First-principles data

compound; symmetry; functional; remark; result
HoCoSn; Pnma, #62; r2SCAN; 4f moments left out; "μ0M 0.00 T; unsigned degree of spin polarisation at EF 0.00 %; magnetic energy difference ΔE = E_other − EFM (lowest-energy other order) -62 meV per magnetic atom"
MnGa3Nb11WO36; P1, #1; r2SCAN; the magnetic order is undecided; μ0M 0.10 T
CuNi4O5; I4/m; r2SCAN+U; -; "μ0M 0.00 T; magnetic energy difference ΔE = E_other − EFM (lowest-energy other order) -103 meV per magnetic atom"